PBEsol run on O at the asymmetric 31° grain boundary (-5 -3 4)/(-3 2 1) in θ-CuAl2, lowest arrangement found, 5.44 solute atoms per nm² (remark: not checked against measurements; the solute changed the boundary's structure) finished: segregation energy from its most stable site in bulk CuAl2 (negative if bound) (mean per solute atom) = -0.32 eV